Calculated properties

DFT-r2SCAN run on B2 iron monosilicide, Sn substitutional on Si (SnSi), 1 out of 16 finished: DOS within ~0.4 eV of EF = 0.513 states/eV per atom